DFT results

- Ge1 Mn16 Sn1 [C2/m]: r2SCAN meta-GGA shortest Ge–neighbor distance in the first coordination shell 2.564 Å, longest Ge bond length in the first coordination shell 2.636 Å